DFT results

Crystal	Space group	Case	Functional	Remark	Result	measured
(112̄0) BaAuSn surface	No. 194	slab thickness = 9.4 Å	MS-PBEl	doubtful: it includes the strain energy of another functional's geometry	surface energy per unit area 0.6 J/m²	-
Ta8Nb2MoW	I4/mmm	-	r2SCAN meta-GGA	-	ρ 15.01 g/cm^3; ⟨dNN⟩ 2.814 angstrom; length of lattice vector a 4.633 angstrom; c 19.73 angstrom; average distance between W and its 8 nearest neighbours 2.794 angstrom; average distance between Mo and its 8 nearest neighbours 2.794 angstrom	-
V2PdAuNi8	P-4m2	-	r2SCAN meta-GGA	doubtful: the average over energy may be far from the value at the Fermi level itself, and can even change the other way	DOS near EF (about ±0.4 eV) 0.981 states/eV per atom	-
chalcopyrite CuInTe₂	-	Hf_In defect, substituted fraction x = 1/8	r2SCAN meta-GGA	-	energy of substitution 0.5 eV	-
RhPt	-	(10-11) film, about 9 Å thick ({533} on the underlying cubic axes), with Ni for the outermost Pt	r2SCAN meta-GGA	-	DOS near EF (about ±0.2 eV) 1.313 states/eV per atom; spin polarization near the Fermi level -1.25 %; largest single-site spin moment (m_max) 1.100 μB	-
BaScV2O8	P-3m1	-	HSE12s	-	largest single-site spin moment (m_max) 0.205 μB	-
NbNiSn	No. 194	-	r2SCAN meta-GGA	-	length of lattice vector a 4.403 angstrom; c 5.825 angstrom	-
YScZnIn	No. 216	Y_Zn (q = 0) defect, calculated in a cell of 32 atoms	r2SCAN meta-GGA	-	DOS near EF (about ±0.4 eV) 0.820 states/eV per atom	-
GeS2	P42/nmc	-	GW (G₀W₀@PBEsol)	-	calculated maximum gap around the Fermi energy 2.459 eV; calculated HOMO-LUMO energy gap ΔEHL 2.459 eV	GeS2 (amorphous): optical gap 3.15 eV
Sc₂GeO₅	No. 141	-	r2SCAN meta-GGA	-	harmonic average of the effective mass of holes over crystal directions 0.776 m0; GH 81.17 GPa; Hill Young's modulus EH 209.1 GPa; elastic stiffness coefficient c11 330.0 GPa; elastic stiffness coefficient c12 118.3 GPa; elastic stiffness coefficient c13 108.5 GPa	-
Mo4S7Te	P3m1	neutral Mo vacancy (site 3 of 4), 36-atom cell	r²SCAN+D3(BJ)	-	mean radial displacement of the defect's first coordination shell (positive outward) 0.023 angstrom; displacement d_max of the most displaced host atom 0.331 angstrom	-
Ca2Hf3O8	C2/m	(100) surface, 5.2 Å film	r2SCAN meta-GGA	-	surface energy per unit area 0.9 J/m²	-
CaLa₂Ni₂	No. 65	-	MACE-MPA-0 (machine-learned potential)	-	GH 14.80 GPa; Hill Young's modulus EH 39.21 GPa; Hill-averaged Poisson ratio 0.324; speed of sound (longitudinal, polycrystalline) 3.240 km s⁻¹; aggregate shear-wave velocity VS 1.652 km s⁻¹; Debye temperature ΘD from the average sound velocity 184.5 K	-
YNiSiN	P4/nmm	(100) surface, 7.2 Å film	PBEsol+DMFT	-	max. long-lived d moment (PM state) 0.060 μB; max. instantaneous d moment 0.977 μB; mass enhancement m*/m 1.108	-
(0 1 0) RbHS surface	No. 11	slab thickness = 5.0 Å	r²SCAN+D3(BJ)	-	EA 1.3 eV	-
V₂Pd₃	No. 63	-	SevenNet-l3i5 (machine-learned potential)	-	ΔEf -0.2 eV per atom	-
VTi3C3N	R3m	P substituting for N, 1 in 4	DFT (PBEsol)	-	DOS near EF (about ±0.4 eV) 0.342 states/eV per atom	-
(112̄0) CoNi surface	No. 187	slab thickness = 6.1 Å	PET-OMat-S (machine-learned potential)	-	surface energy per unit area 2.5 J/m²	-
CuFeCoGe₂	No. 13	-	DFT-LDA	-	DOS near EF (about ±0.4 eV) 0.679 states/eV per atom	-
MgZnO2	Pna21	(100) surface, 5.7 Å film	BEEF-vdW	-	EA 3.7 eV	-
Ni₆MnFe₅	No. 8	-	r2SCAN meta-GGA	-	mean atomic volume 11 Å³ per atom	-
HfTiTa₂Ge₂	No. 107	-	DFT (PBEsol)	-	elastic stiffness coefficient c33 330.8 GPa; elastic stiffness coefficient c44 66.09 GPa; Hill-averaged Poisson ratio 0.338	-
ScAlCl6	R3	sheet, 2 layers	HSE06 hybrid DFT	-	EA 3.6 eV	-
LiCrBr₄	-	2D slab	r2SCAN meta-GGA	-	length of lattice vector a 3.716 angstrom; b 6.614 angstrom; thickness d from the bottommost to the topmost atom 2.904 angstrom	-